Computed values

According to a collision-limit estimate on CCSD(T)//PBE0-D3(BJ), the gas-phase reaction Ti(CH2SiMe3)(NMe2)3 → Ti(NMe2)3 + CH2SiMe3 (remark: not checked against measurements) has a log10 of an upper bound on the high-pressure rate constant in s⁻¹ (200 °C) of -12.2, a log10 of an upper bound on the high-pressure rate constant in s⁻¹ (300 °C) of -6.4 and a log10 of an upper bound on the high-pressure rate constant in s⁻¹ (400 °C) of -2.4.

According to r²SCAN, S solute atom in the Σ9 (114)/[1-10] symmetric tilt GB of face-centred cubic Cu (Γ = 1/1.08 atoms/nm²) (remark: not checked against measurements) has a free-surface segregation energy from a substitutional site in bulk Cu (negative if bound) (solute left where the cleavage finds it) of -1.89 eV.

According to transition-state theory on r2SCAN+rVV10, the etch step (*Si)2(*SiCl)SiCl + HF(g) → (*Si)2SiClF + *SiHCl (HF breaking the Si-Si dimer bond) on Si(100)-(2×1), with one Cl on each dimer atom (1.18 nm² cell) (remark: this method missed its lab check on barriers) has a log10 of the rate of crossing the barrier in s⁻¹ (from the gas at 1 Torr, per free site, 25 °C) of -20.8, a log10 of the rate of crossing the barrier in s⁻¹ (from the gas at 1 Torr, per free site, 250 °C) of -10.5, a log10 of the rate of crossing the barrier in s⁻¹ (from the gas at 1 Torr, per free site, 600 °C) of -5.0, a log10 of the rate constant of crossing the barrier in s⁻¹ (from the adsorbed state, 25 °C) of -14.7 and a log10 of the rate constant of crossing the barrier in s⁻¹ (from the adsorbed state, 250 °C) of -3.5.

According to r2SCAN + defect scattering theory, the C interstitial in W (tungsten) (No. 229) (remark: spin-orbit coupling would change it) has a residual resistivity in the dilute limit of 7.76 μΩ cm per at.%.

According to LC-ωPBE-D3(BJ)/SMD//B3LYP-D4, the splitting of SiH3-OH at its Si-O bond by HF with water as the solvent (with 3 extra explicit water molecules and 1 M etchant, via an associative route) (remark: this method missed its lab check; in ωB97M-V/SMD it lies below a neighboring minimum, so is no barrier from that side) has a Gibbs energy of the first transition state relative to the separated reactants (Si-F forms and 2 H transfers, 25 °C) of 51.0 kJ/mol and a Gibbs energy of the second transition state relative to the separated reactants (2 H transfers, 25 °C) of 50.7 kJ/mol.

At the HSE06 on r2SCAN geometries level, an O atom (bonded to 3 In and 1 Zn; 3.29 Å from the defect) at an O vacancy holding two H (charge +2; as one H on metal and a hydroxyl; the missing O was bonded to 3 Ga; nearest metals Ga at 1.6 Å, Ga at 2.1 Å, Ga at 2.7 Å, Ga at 2.9 Å and In at 3.4 Å) in amorphous InGaZnO4 quenched at 3 K/ps (remark: such values missed their lab check; a learned potential made the glass; includes a lasting rearrangement of the glass) shows a quadrupole coupling C_Q of ¹⁷O of -2.00 MHz.

At the r²SCAN level, wurtzite Al0.75Sc0.25N with La on 8.33% of the cation sites ((0001) film at +1% biaxial strain, one quasi-random Al32Sc12La4N48 cell) (remark: not checked against measurements) shows a lattice constant a of 3.329 Å and a lattice constant c of 5.055 Å.

At the r2SCAN+rVV10 on rescaled rev-vdW-DF2 geometries level, inward diffusion of N at the Mo(110) surface (the most weakly bound atom of an adsorbed layer of 5.3 N atoms/nm² (3 per cell), with the others left on the surface, from its most stable site up to 2.15 Å deep to that 2.15 to 4.3 Å deep) (remark: not checked against measurements) shows an overall barrier (without zero-point energy) of 1.66 eV.

At the r2SCAN-D4//ωB97X-D3(BJ) level, the dissociation of InF2Cl into InF2 and Cl in the gas phase (remark: not checked against measurements) shows a bond dissociation energy at 0 K of 3.53 eV.

At the HSE06 level, the W interstitial in monoclinic hafnium oxide (No. 14) (charge +3, spin 1/2, about C1 symmetry, nucleus: Hf with 7 O at 2.04 to 2.25 Å, 3.86 Å from the atom with the most spin) shows a net spin on the atom (in its Voronoi cell) of 0.003 electrons and a net d spin on the atom (in its PAW sphere) of 0.003 electrons.

According to r2SCAN on r2SCAN+rVV10 geometries, a surface Si atom (bonded to H, Si and Ge, and to C of the adsorbate; 0.1 Å above the adsorbate-free surface's top heavy atom) beside reacted CO (inserted into a surface Ge-Si bond) on Si0.5Ge0.5(100)-(2×1) with the dangling bond of every dimer atom saturated by one H (at a coverage of 0.82/nm²) (remark: one random arrangement of the alloy; other products may be lower) has a Bader charge of Si (ground state) of 1.32 e and a Bader charge of Si (with the core hole, counting its charge) of 0.17 e.

According to PBEsol ΔSCF on r2SCAN+rVV10 geometries, a C atom (in C6H18HfN3; bonded to 3 H and N; one of 6 alike) of the adsorbed product of the step O-H* + Hf(NMe2)4 → O-Hf(NMe2)3* + HNMe2 on hydroxylated β-Ga2O3(010), with 5.8 terminal OH and 5.8 bridging OH per nm² (coverage 0.73 per nm²) (remark: not checked against measurements; the product may have lower forms) has a core-level C 1s binding-energy shift (relative to C bonded to 3 H and N in gaseous Hf(NMe2)4) of -0.93 eV.